Simulation summary

Ge1 N8 Si5 (space group Pm) ((010)-plane biaxial strain: -1.2%) was studied in GFN1-xTB (tight binding), where its average volume per atom equals 11 Å³/atom.